{"formula": "Pt₂PdNiSi₄", "sg": "Pm", "xc": "MACE-MPA-0 (machine-learned potential)", "lowest q = 0 optical phonon frequency ν_opt (minus sign if imaginary) [cm^-1]": 56.31}
{"formula": "niobium(IV) selenide", "case": "freestanding sheet, using the NbS₂ cell parameters", "xc": "GGA-PBEsol", "lowest q = 0 optical phonon frequency ν_opt (minus sign if imaginary) [cm^-1]": 131.2}
{"formula": "ScGeSbS₄", "sg": "Cmme", "xc": "PET-OMat-S (machine-learned potential)", "lowest q = 0 optical phonon frequency ν_opt (minus sign if imaginary) [cm^-1]": -183.6}
{"formula": "Ag4SbAs", "sg": "P4mm", "xc": "PET-MAD-S 1.6 (machine-learned potential)", "lowest q = 0 optical phonon frequency ν_opt (minus sign if imaginary) [cm^-1]": 37.35}
{"formula": "CuAu-I-type Ga₂AsSb", "xc": "GGA-PBEsol", "lowest q = 0 optical phonon frequency ν_opt (minus sign if imaginary) [cm^-1]": 58.56}
{"formula": "α-lanthanum carbide", "case": "under uniaxial strain of -0.8% in the [001] direction", "xc": "r²SCAN", "lowest q = 0 optical phonon frequency ν_opt (minus sign if imaginary) [cm^-1]": 279.3}
{"formula": "hexagonal diamond Si", "sg": "P63/mmc", "case": "+0.5% uniaxial strain along [1-100]", "xc": "LDA", "lowest q = 0 optical phonon frequency ν_opt (minus sign if imaginary) [cm^-1]": 99.29}
{"formula": "Li2Zn2InSb", "sg": "R3m", "xc": "MACE-MPA-0 (machine-learned potential)", "lowest q = 0 optical phonon frequency ν_opt (minus sign if imaginary) [cm^-1]": -26.25}
{"formula": "Al₂PAs", "sg": "R3m", "case": "using the Ga₂PAs cell parameters", "xc": "GGA-PBEsol", "lowest q = 0 optical phonon frequency ν_opt (minus sign if imaginary) [cm^-1]": 83.03}
{"formula": "Fe₄Co₃Pd", "sg": "Cmmm", "xc": "PET-OMat-S (machine-learned potential)", "lowest q = 0 optical phonon frequency ν_opt (minus sign if imaginary) [cm^-1]": 77.01}
{"formula": "Li2GeTeO6", "sg": "R3", "xc": "GGA-PBE", "lowest q = 0 optical phonon frequency ν_opt (minus sign if imaginary) [cm^-1]": 218.5, "mean electronic dielectric constant ε∞": 4.641, "isotropically averaged refractive index n(λ → ∞)": 2.154}
{"formula": "Ga7P6As", "sg": "Imm2", "xc": "MACE-MPA-0 (machine-learned potential)", "lowest q = 0 optical phonon frequency ν_opt (minus sign if imaginary) [cm^-1]": 58.64}
{"formula": "NaRu₃Si₂", "sg": "P6/mmm", "xc": "PET-OMat-S (machine-learned potential)", "lowest q = 0 optical phonon frequency ν_opt (minus sign if imaginary) [cm^-1]": -111.4}
{"formula": "ZrSi₅Ge₆", "sg": "C2", "xc": "PET-OMAD-S (machine-learned potential)", "lowest q = 0 optical phonon frequency ν_opt (minus sign if imaginary) [cm^-1]": 25.41}
{"formula": "barium monosulfide", "sg": "P6₃/mmc", "case": "+2.4% strain along [11̄00], no Poisson relaxation", "xc": "GGA-PBE", "lowest q = 0 optical phonon frequency ν_opt (minus sign if imaginary) [cm^-1]": 41.23}
{"formula": "cubic tungstia", "xc": "GGA-PBE", "remark": "doubtful", "lowest q = 0 optical phonon frequency ν_opt (minus sign if imaginary) [cm^-1]": -270.5}
{"formula": "AgHg₂N", "sg": "P4/mmm", "xc": "GGA-PBEsol", "lowest q = 0 optical phonon frequency ν_opt (minus sign if imaginary) [cm^-1]": -35.10}
{"formula": "Zr₄ZnPbC₂", "sg": "P6̄m2", "xc": "MACE-MPA-0 (machine-learned potential)", "lowest q = 0 optical phonon frequency ν_opt (minus sign if imaginary) [cm^-1]": 49.77}
{"formula": "InAlN₂", "sg": "P4̄m2", "xc": "GGA-PBEsol", "lowest q = 0 optical phonon frequency ν_opt (minus sign if imaginary) [cm^-1]": 200.7}
{"formula": "In₅GaN₆", "sg": "Cm", "xc": "SevenNet-l3i5 (machine-learned potential)", "lowest q = 0 optical phonon frequency ν_opt (minus sign if imaginary) [cm^-1]": 86.92}
{"formula": "InGa₃Al₂P₆", "sg": "R3", "xc": "PET-MAD-S 1.6+D3(BJ) (machine-learned potential)", "lowest q = 0 optical phonon frequency ν_opt (minus sign if imaginary) [cm^-1]": 74.49}
{"formula": "BaSrMn2O6", "sg": "P-6m2", "xc": "PET-OMat-S (machine-learned potential)", "remark": "not the ground state", "lowest q = 0 optical phonon frequency ν_opt (minus sign if imaginary) [cm^-1]": -64.90}
{"formula": "Cd3Se2Te", "sg": "P3m1", "xc": "LDA", "lowest q = 0 optical phonon frequency ν_opt (minus sign if imaginary) [cm^-1]": 27.03}
{"formula": "CoAgBi4", "sg": "P21/c", "xc": "SevenNet-l3i5 (machine-learned potential)", "lowest q = 0 optical phonon frequency ν_opt (minus sign if imaginary) [cm^-1]": 20.66}